Calculated properties

gas-phase reaction Rh(cod)Cp → Rh(cyclo[CH2CH2CHCHCH2CHCHCH]) + CpH, cod: 1,5-cyclooctadiene | optB88-vdW//PBE0-D3(BJ) (remark: not checked against measurements; a ground state's spin is unsure) | reaction enthalpy at 298 K 348.6 kJ/mol
the gas-phase protolysis WCl5 + HI → WCl4I + HCl | ωB97M-V//ωB97X-D3(BJ) (remark: this method missed its lab check on transition metals' reaction enthalpies; strong spin-orbit coupling is left out) | reaction enthalpy at 298 K -0.3 kJ/mol | Gibbs energy of reaction at 100 °C and 1 bar -1.5 kJ/mol | Gibbs energy of reaction at 200 °C and 1 bar -1.7 kJ/mol | Gibbs energy of reaction at 300 °C and 1 bar -2.0 kJ/mol | Gibbs energy of reaction at 400 °C and 1 bar -2.3 kJ/mol
gas-phase reaction TaEt5 + H2O → TaEt4(OH) + C2H6 | PBE0-D3(BJ) (remark: not checked against measurements) | reaction enthalpy at 298 K -168.9 kJ/mol | reaction entropy at 298 K and 1 bar 32 J/(mol K)
IrF6 + SiCl4 → IrClF5 + SiCl3F (gas-phase ligand exchange) | ωB97M-V//ωB97X-D3(BJ) (remark: not checked against measurements; strong spin-orbit coupling is left out) | reaction enthalpy at 298 K -81.5 kJ/mol | Gibbs energy of reaction at 100 °C and 1 bar -91.6 kJ/mol | Gibbs energy of reaction at 200 °C and 1 bar -94.4 kJ/mol | Gibbs energy of reaction at 300 °C and 1 bar -97.1 kJ/mol | Gibbs energy of reaction at 400 °C and 1 bar -99.8 kJ/mol
gas-phase reaction AlH2(NHMe) → AlH + MeNH2 | r2SCAN-D4//PBE0-D3(BJ) (remark: not checked against measurements) | reaction enthalpy at 298 K 236.5 kJ/mol
the gas-phase reaction MoOF2 → MoF2 + O | r2SCAN+rVV10//PBE0-D3(BJ) (remark: not checked against measurements) | reaction enthalpy at 298 K 672.4 kJ/mol
gas-phase reaction CH3C(NH)NH2 → CH2C(NH)NH2 + H | r2SCAN-D4//PBE0-D3(BJ) (remark: not checked against measurements) | reaction enthalpy at 298 K 377.5 kJ/mol
the gas-phase reaction Sb(NEt2)3 + H2O → Sb(NEt2)2(OH) + HNEt2 | r2SCAN-D4//PBE0-D3(BJ) (remark: not checked against measurements) | reaction enthalpy at 298 K -35.8 kJ/mol
gas-phase reaction Si2H6 → SiH3SiH2 + H | r2SCAN-D4//PBE0-D3(BJ) (remark: not checked against measurements) | reaction enthalpy at 298 K 354.0 kJ/mol
gas-phase reaction Ni(dmap)2 + NH3 → Ni(NH2)(dmap) + Hdmap, dmap: 1-dimethylamino-2-propoxo | ωB97M-V//PBE0-D3(BJ) (remark: not checked against measurements; unsure, as CCSD(T) disagrees; a ground state's spin is unsure) | reaction enthalpy at 298 K 116.0 kJ/mol | Gibbs energy of reaction at 298 K and 1 bar 89 kJ/mol | Gibbs energy of reaction at 500 K and 1 bar 70 kJ/mol | Gibbs energy of reaction at 700 K and 1 bar 51 kJ/mol
gas-phase reaction Ti(OiPr)4 + NH3 → Ti(NH2)(OiPr)3 + iPrOH | r2SCAN-D4//PBE0-D3(BJ) (remark: not checked against measurements) | reaction enthalpy at 298 K 76.8 kJ/mol
the gas-phase reaction SiHF3 → SiF2 + HF | ωB97M-V//PBE0-D3(BJ) (remark: not checked against measurements) | reaction enthalpy at 298 K 275.6 kJ/mol